LiAlS2 [R3m, rhombohedral] by PBE => electron effective mass 0.28 m_0
TaSiC2 [P3m1, trigonal], biaxial ε_∥ = +1.2%, (0001) plane by PET-OMat-S (machine-learned potential) => volume 12.6 Å3/atom
MgS [P3m1] by LDA => calculated minimum direct energy gap 3.086 eV
Pd3Ni3GeSi2 [P-6, hexagonal] by PBE => mean density of states in a window of roughly ±0.2 eV centred on E_F 0.246 states/eV per atom